DFT results

Formula & Space group & Case & Theory & Remark & Result \\
\hline
InBa$_{3}$N & #221 & - & r2SCAN & - & density 5.12 g/cc; formation energy with respect to competing phases 86 meV/atom; cohesive energy per atom 3.18 eV atom⁻¹; total density of states (TDOS) at E$_{F}$ 0.67 per eV per atom \\
ordered MgSe$_{0.8}$S$_{0.2}$ & #71 & - & G0W0 with spin-orbit coupling & - & theoretical energy band gap 3.6 eV \\
LiNbO3-type zinc metatitanate & #161 & - & TASK & - & excess of the minimum direct energy gap over E$_{g}$ (DFT, TASK functional) 0.06 eV \\
MgBa$_{2}$AsP & #12 & - & r2SCAN & - & cell volume per atom 31 Å³/atom \\
InS (indium monosulfide) & #58 & (101)-oriented surface & r2SCAN & - & valence band maximum below the vacuum level 5.6 eV \\
HfZnN$_{2}$(001) surface & #33 & - & r2SCAN & may be polar & surface energy 2.0 J/m^2 \\
Sn$_{3}$Ti$_{2}$O$_{10}$ & #113 & - & HSE06 & - & net spin moment 0.0 μ_B/atom \\
Ru$_{5}$Zr$_{4}$Y(111) surface & #123 & - & r2SCAN & - & surface energy 2.3 J/m^2 \\
Ca4Sb2Te & Fd-3m & - & derived from HSE06, and from the study of self-trapping (r2SCAN+rVV10, with the carrier's self-interaction removed), with any spin-orbit correction & - & theoretical band gap (including any spin-orbit correction) minus the self-trapped hole level depth 0.99 eV \\
Ta$_{2}$TiC$_{2}$ & #15 & - & PBEsol & - & net spin moment 0.0 μ_B/atom \\
InLa$_{3}$O$_{6}$ & #36 & interstitial H atom & the study of a defect (r2SCAN, against HSE06's band edges) & - & defect formation energy E$_{f}$ (E$_{F}$ at midgap, most favorable chemical potentials) 0.15 eV \\
Sr3Ga3TaSi2O14 & P321 & - & r2SCAN & - & rigidity modulus 51 GPa; modulus of elasticity 131 GPa \\
SnNb$_{5}$(0001) surface & #164 & - & r2SCAN & - & surface energy 2.0 J/m^2 \\
HfCa$_{6}$O$_{8}$ & #225 & - & r2SCAN & - & E$_{f}$(V_O) at the surface 6.23 eV \\
Ni$_{8}$V & #139 & - & r2SCAN & - & bulk modulus B 226 GPa \\
NaCl-type barium oxide(111) surface & - & on: cation & r2SCAN & with the NH3 split & E$_{ad}$ of NH$_{3}$ on a metal(loid) cation -1.41 eV \\
SbBF$_{8}$ & #14 & - & r2SCAN+rVV10 & - & theoretical energy band gap 5.3 eV \\
LaSbS$_{3}$ & #14 & - & HSE06 & - & theoretical energy band gap 2.4 eV \\
Cu$_{4}$Hf$_{3}$ & #139 & - & r2SCAN & - & cell volume per atom 16 Å³/atom \\
Zr$_{2}$LiTe$_{4}$(001) surface & #10 & - & r2SCAN+rVV10 & - & surface energy 0.3 J/m^2 \\
DyZrPd6 & Fm-3m & (111) surface, sites: 2 & the study of adsorption in the RPA (on RPBE's orbitals and structures) & - & RPA energy of atop CO relative to its most stable non-atop site 0.26 eV \\
Ga$_{3}$IrY$_{2}$ & #8 & - & r2SCAN+rVV10 & - & rigidity modulus 48 GPa; modulus of elasticity 123 GPa \\
InAu$_{2}$Pr & #225 & - & PBEsol & - & rigidity modulus 21 GPa; modulus of elasticity 58 GPa \\
Bi$_{4}$Pt$_{3}$Te$_{2}$(001) surface & #12 & - & r2SCAN+D4 & - & surface energy 0.4 J/m^2 \\
CaBa$_{2}$O$_{3}$ & #164 & - & r2SCAN & - & rigidity modulus 42 GPa; modulus of elasticity 108 GPa \\
YRbS$_{2}$(10$\bar{1}$4) surface & #166 & - & r2SCAN & - & valence band maximum below the vacuum level 4.8 eV \\
ScGeTe$_{3}$ & #11 & - & r2SCAN+rVV10 & - & energy cost of the most favourable interchange of two atoms of different species 0.02 eV \\
CoFe$_{4}$(100) surface & #87 & - & r2SCAN & - & surface energy 2.7 J/m^2 \\
Sm2BeGa2O7 & P-421m & (101) surface & r2SCAN & 4f levels left out & valence band maximum below the vacuum level 6.2 eV \\
PdLaSr & #63 & - & r2SCAN+rVV10 & - & bulk modulus B 30 GPa \\
fcc calcium & #225 & - & r2SCAN+rVV10 & - & enthalpy of formation 0.0 eV atom⁻¹ \\
CoGa2Se4 & P-3m1 & - & r2SCAN+rVV10 & - & enthalpy of formation -0.6 eV atom⁻¹ \\